First-principles data

TlBiSeTe(11$\bar{2}$0) surface [R3m], 4.4 Å thick
functional: PBE0@PBE
EA: 3.0 eV

CsB3H3 [Fm-3m]
functional: PBEsol
static k value: 5